First-principles data

With r²SCAN, we obtain for Ta on Al's site in alpha-AlF3 (R-3c) a distance from the Ta atom to its nearest neighbour, F (charge -2) of 2.01 Å and a displacement of the Ta atom from the lattice site (charge -2) of 0.61 Å.
With DD-RSH-CAM, we obtain for interstitial Ta in CaF2 (Fm-3m) (remark: this charge state isn't settled) a distance from the Ta atom to its nearest neighbour, F (charge +5) of 1.95 Å, a distance from the Ta atom to its nearest neighbour, F (charge +4) of 2.01 Å, a distance from the Ta atom to its nearest neighbour, F (charge +3) of 2.13 Å, a distance from the Ta atom to its nearest neighbour, F (charge +2) of 2.21 Å, a distance from the Ta atom to its nearest neighbour, F (charge +1) of 2.28 Å and a distance from the Ta atom to its nearest neighbour, F (charge 0) of 2.08 Å.
Calculations on the point defect Ta_Mg in rutile MgF₂ with DD-RSH-CAM yield a distance from the Ta atom to its nearest neighbour, F (charge +3) of 1.90 Å, a displacement of the Ta atom from the lattice site (charge +3) of 0.51 Å, a distance from the Ta atom to its nearest neighbour, F (charge +2) of 1.92 Å, a displacement of the Ta atom from the lattice site (charge +2) of 0.00 Å, a distance from the Ta atom to its nearest neighbour, F (charge +1) of 2.04 Å and a displacement of the Ta atom from the lattice site (charge +1) of 0.00 Å.